Calculated properties

phonons alone in PBEsol, at 300 K run on LiTi6C5O2 (R-3m) finished: mean free path of electrons at 300 K = 11.2 nm
Boltzmann transport at a constant relaxation time (r2SCAN's bands fitted to HSE06's, with spin-orbit coupling) run on NaCu3O2 (Ibam), temperature: 600, bands: hse06, doping: 21 finished: Seebeck coefficient with 10²¹ holes per cm³ at 600 K from the bands alone = 189 μV/K, conductivity mass with 10²¹ holes per cm³ at 600 K = 2.76 mₑ, complexity factor with 10²¹ holes per cm³ at 600 K = 2.0, peak power factor with holes at 600 K for 10 fs = 36.4 μW/(cm K²), peak power factor with holes at 600 K for 10 fs along the best axis = 80.7 μW/(cm K²), ratio of the best axis's peak power factor with holes at 600 K to the worst axis's at that doping = 10.6
HSE06 run on Li2PtC2 (P-3m1) finished: volume = 13.4 Å³ per atom
r2SCAN+rVV10 run on (SF3)(BF4) (I23) finished: calculated band gap = 6.30 eV
vdW-DF-cx run on RuAsSe (Pc) finished: formation energy = -0.45 eV per atom
r²SCAN run on Ti3O2N2 (Pmmm) finished: volume = 10.3 Å³ per atom
r²SCAN run on PbNb2O6 (P-3) finished: electronic permittivity by r2SCAN = 4.94
r²SCAN run on Pb3MgSe2S2 (I4/mmm) finished: shear modulus = 31 GPa, Young's modulus = 79 GPa
r²SCAN run on AuScS2(100) surface (Pnma) finished: surface energy = 0.39 J/m²
HSE06 run on HgP2 (Pna21) finished: calculated band gap = 1.98 eV
r²SCAN run on In2Se3 (Pc) finished: density = 5.66 g/cm³, energy above competing phases = 19 meV/atom, cohesive energy = 3.15 eV/atom [measured: In2Se3 (phase not stated): density = 5.67 g/cm³ (300 K), cohesive energy = 3.05 eV per atom (heats of formation)]
Meep, on r2SCAN run on LaIr2B2 (Fddd) finished: contrast of the mask's dense lines = 97.7 %, mask's difference in best focus between two pitches = 5.6 nm